* polar Pca2₁ HfO2 with cation-site fractions of 12.5% La and 6.25% Mo, relaxed lattice parameters and positions (zero stress), one Hf26La4Mo2O64 SQS, no configurational averaging: r2SCAN+rVV10 (remark: not checked against measurements; uncertain, as one strain is very soft) Hill-averaged bulk modulus 179 GPa, VRH shear modulus 87 GPa
* amorphous Ta2O5 with 4.7 OH/nm², reaction O-H* + O-Zr(C5H5)(NMe2)2* → (O)2Zr(C5H5)(NMe2)* + HNMe2 (later ligand exchange; following O-H* + ZrCp(NMe2)3 → O-Zr(C5H5)(NMe2)2* + HNMe2; the grafted Zr is bonded to one O of the surface; one surface proton has also moved), 1.27 nm² surface cell: r2SCAN+rVV10 (remark: one patch of a glass that a learned potential made; the starting surface has a lower form) difference in zero-point energy between the separated products and the reactant state (products minus reactant) -0.03 eV
* α-cristobalite SiO2(101) surface with 4.9 single silanol groups per nm², band of the O-H stretch of hydrogen-bonded OH bonded to Si (one mode per cell) at the reacting site after the step O-HfBr3* + H2S → O-HfBr2(SH)* + HBr (earlier: HfBr4 binds at O-H and loses Br as HBr), cell area 1.6 nm²: DFT-PBEsol (remark: not checked against measurements; the product may have lower forms; rough, from few k-points) infrared band strength per cell, summed over the two in-plane axes 1500 km/mol
* Fe/Hf(0001) (single adatom, B step, triangular microfacet): DFT-PBEsol (remark: the adatom is metastable, as it's lower once it enters or rearranges the surface; functionals disagree on its spin) d_NN(Hf) at the step foot 2.32 Å, size of the Hirshfeld local spin moment at the step foot 0.00 μB
* gaseous Al(OSiH3), name: (siloxo)aluminium: G0W0@ωB97X-D3(BJ)//ωB97X-D3(BJ) binding energy of occupied level 1, counted from the highest, with levels of like energy grouped 9.2 eV
* amorphous HfO2 with 6.7 OH groups/nm², surface Hf atom (bonded to 7 O, and to Cl of the adsorbate; 3.6 Å below the adsorbate-free surface's top heavy atom) beside intact adsorbed WCl6, surface coverage 0.84 nm⁻²: r2SCAN ΔSCF on r2SCAN+rVV10 geometries (remark: its lab check passed, but had no case like this; one small patch, and a learned potential made the glass; at best metastable, as a reacted form is lower; a bond of the surface opens; less sure for a transition metal in a compound) hafnium 4f7/2 core-electron binding energy shift (ΔCEBE) from the same level in the substrate 0.43 eV, ΔBE_initial(Hf 4f7/2) vs. substrate peak 0.53 eV, Hf 4f7/2 final-state shift vs. the substrate line -0.10 eV
* gas-phase protolysis Sc(Me-amd)Cp2 + HCOOH → Sc(Me-amd)(HCOO)Cp + CpH, Me-amd: N,N'-dimethylacetamidinate: transition-state theory with Eckart tunneling on ωB97M-V//ωB97X-D3(BJ) (remark: this method missed its lab check on rates) base-10 logarithm of the high-pressure-limit probability of reaction per collision at 100 °C -9.0, base-10 logarithm of the high-pressure-limit probability of reaction per collision at 200 °C -8.4, base-10 logarithm of the high-pressure-limit probability of reaction per collision at 300 °C -7.9, base-10 logarithm of the high-pressure-limit probability of reaction per collision at 400 °C -7.6
* otherwise clean Ge(001)-2×1, reaction SiCl2* → SiCl* + Cl* (decomposition of an adsorbed fragment; the group's Cl moves to a surface Ge atom that is two bonds from its site) bridging the two atoms of one dimer (Ge and Ge), 2.56 nm² cell: RPBE//r2SCAN+rVV10 (remark: not checked against measurements) E_rxn 0.29 eV